{"compound": "Nb2RhAl3", "space_group": "P63/mmc", "method": "MS1", "remark": "doubtful: the average over energy may be far from the value at the Fermi level itself, and can even change the other way", "average DOS within approximately ±0.4 eV of the Fermi level [states/eV per atom]": 0.548}
{"compound": "Ti4RhBi2", "space_group": "C2/c", "system": "neutral bismuth-on-rhodium antisite defect (Bi_Rh), 28-atom host supercell", "method": "DFT-PBEsol", "average DOS within approximately ±0.4 eV of the Fermi level [states/eV per atom]": 1.117}
{"compound": "Cs2PdTe2(100) surface", "space_group": "Immm", "system": "film thickness 8.1 Å", "method": "rMS-RPBEl", "theoretical smallest direct gap [eV]": 0.474}
{"compound": "Sc2IrPt", "space_group": "Cmmm", "method": "DFT-PBEsol", "average DOS within approximately ±0.4 eV of the Fermi level [states/eV per atom]": 0.530}
{"compound": "TiNb4Mo5", "space_group": "P4/mmm", "method": "DFT-r2SCAN", "average DOS within approximately ±0.2 eV of the Fermi level [states/eV per atom]": 0.833}
{"compound": "In2GaBAs4", "space_group": "Pmm2", "system": "S substituting for As (next to 2 B), 1 in 16", "method": "r²SCAN+D4", "M_tot per cell [μB]": 0.926, "largest local magnetic moment (spin contribution) [μB]": 0.318}
{"compound": "NaBaAgSnSe4", "space_group": "I-4", "method": "DFT-r2SCAN", "reciprocal of the direction-averaged inverse hole effective mass [m0]": 0.884}
{"compound": "FeCo5", "space_group": "P-3m1", "method": "DFT-HSE06", "average DOS within approximately ±0.2 eV of the Fermi level [states/eV per atom]": 0.373, "electron spin polarization in an energy window around E_F [%]": -40.89, "largest local magnetic moment (spin contribution) [μB]": 3.211}